DFT results

pseudobrookite-type Sc₂TiO₅
functional: DFT (PBEsol)
CBM effective mass: 2.97 m_e